First-principles data

DFT-r2SCAN predicts that a freestanding sheet of PbI2 has a conduction band minimum below the vacuum level of 3.76 eV. DFT (LDA) predicts that the (11-20) surface of Ni2SeS in P-6m2 (7.1 Å film) has an electronic density of states near the Fermi level (within about 0.2 eV) of 1.047 states/eV per atom. PET-MAD-S 1.6 (machine-learned potential) gives TiRuRhAl in P4mm a modulus of rigidity (Hill average) of 102.8 GPa, a polycrystalline Young's modulus (Hill) of 259.7 GPa, a second-order elastic constant C11 of 347.6 GPa, a second-order elastic constant C12 of 120.5 GPa, a second-order elastic constant C13 of 86.95 GPa and a second-order elastic constant C33 of 363.0 GPa. DFT-PBE predicts that a (0001)-oriented Hf3Sb surface in P63/mmc (5.1 Å film) has a work function Φ of 4.01 eV. HSE06@PBE predicts that a (010)-oriented SrSO3 surface in P21/m (13.1 Å film) has a calculated minimum vertical band gap of 5.427 eV. MACE-MPA-0 (machine-learned potential) predicts that V_Te^{0} (next to 3 Nb) in MoNbTe4 in P-6m2 (24-atom cell, from the pure elements) (remark: doubtful: it includes the strain energy of another functional's geometry) has a formation energy E_f of 2.36 eV. DFT-PBEsol gives a (100)-oriented WMoB2 surface in I-4m2 (6.2 Å film) an average nearest-neighbor distance ⟨dNN⟩ of 2.042 angstrom, a slab thickness d between the centres of the outermost atoms of 4.660 angstrom and a shortest nearest-neighbor distance of 1.808 angstrom. DFT-r2SCAN predicts that Fe substituting for Sn in BaAg2SnS4 in I222 (1 in 4) has a substitution energy E_sub of 0.62 eV. DFT (LDA) gives a (010)-oriented marcasite-type NiSb2 surface (6.4 Å film) a surface formation energy of 1.16 J/m². optB88-vdW gives SnSi3O8 in Cmmm a calculated largest energy gap near the Fermi level of 2.719 eV and a calculated occupied-unoccupied gap of 2.719 eV. DFT-PBEsol gives a (11-20)-oriented RuNiSi4 surface in R-3m (5.8 Å film) (remark: doubtful) an electronic density of states near the Fermi level (within about 0.2 eV) of 0.441 states/eV per atom. r²SCAN+D4 gives a sheet of In6Se3Te2S in Cm (1 layer) a formation energy of -0.56 eV atom⁻¹.